Calculated properties

## bare TiN(100), reaction [C4H9S]* + AlH3(NMe3) → H* + [C4H9S]AlH2(NMe3) (AlH3(NMe3) = trihydrido(trimethylamine)aluminium) at a full inhibitor layer of butanethiol (bound by BuSH → C4H9S* + ½ H2; 5.6 per nm²), less one molecule per cell,, 1.78 nm² cell, gas at 10 Pa
transition-state theory on optB88-vdW//r2SCAN+rVV10 results
remark: not checked against measurements; from a constrained structure, not a true saddle; the products lie above the transition state; the reference layer relaxed to a lower form; the top may be a constrained point on the way into the layer; with estimated vibrations
log10 of the fraction of impinging molecules that react at 250 °C: -9.0

## amorphous HfO₂ with 6.7 OH per 100 Å² of surface, reaction [C4H9S]* + Y(MeCp)3 → MeCp* + [C4H9S]Y(MeCp)2 (Y(MeCp)3 = tris(methylcyclopentadienyl)yttrium) at a full inhibitor layer of butanethiol (bound by BuSH + OH* → C4H9S* + H2O; 3.3 per nm²), 1.19 nm² supercell, gas pressure 10 Pa
transition-state theory on rev-vdW-DF2//r2SCAN+rVV10 results
remark: not checked against measurements; from a constrained structure, not a true saddle; one patch of a glass that a learned potential made; with estimated vibrations
log10 of the fraction of impinging molecules that react at 250 °C: -13.2

## bare Mo(110), reaction C4H10O3P* + H2 → BuPO3H2 + H* at a full inhibitor layer of butylphosphonic acid (bound by BuPO3H2 → PC4H10O3* + ½ H2; 5.9 per nm²), 1.54 nm² cell, gas at 10 Pa
transition-state theory on optB88-vdW//r2SCAN+rVV10 results
remark: r2SCAN+rVV10 missed its lab check on layers' densities and losses; a higher saddle may lie on the way; a lower path may exist; other bonds change too
log10 of the fraction of impinging molecules that react at 250 °C: -14.5

## amorphous Al₂O₃ with 7.2 OH per 100 Å² of surface, reaction [C2H3O2]* + Mo(PhEt)2 → [C2H3O2]Mo(PhEt)* + PhEt (Mo(PhEt)2 = bis(ethylbenzene)molybdenum) at a full inhibitor layer of acetic acid (bound by AcOH + OH* → C2H3O2* + H2O; 5.4 per nm²), less one molecule per cell,, 1.11 nm² supercell, gas pressure 10 Pa
transition-state theory on optB88-vdW//r2SCAN+rVV10 results
remark: not checked against measurements; a higher saddle may lie on the way; an unconfirmed saddle; one patch of a glass that a learned potential made; the reference layer relaxed to a lower form; the slab has a lower form; with estimated vibrations
log10 of the fraction of impinging molecules that react at 250 °C: -11.0